Computed values

## α-cristobalite SiO2(101) surface with 4.9 single silanol groups per nm², band of the Si-O stretch of O bonded to Hf and Si (mixed with the Hf-O stretch of O bonded to Hf and Si; one mode per cell) at the reacting site after the step O-SiMe3* + HfCl4 → O-HfCl3* + SiMe3Cl (earlier: SiMe3(NMe2) binds at O-H and loses NMe2 as HNMe2), computational cell 1.6 nm² in area
DFT (PBEsol) results
remark: such values missed their lab check in r2SCAN+rVV10; the product may have lower forms
harmonic wavenumber: 1010 cm-1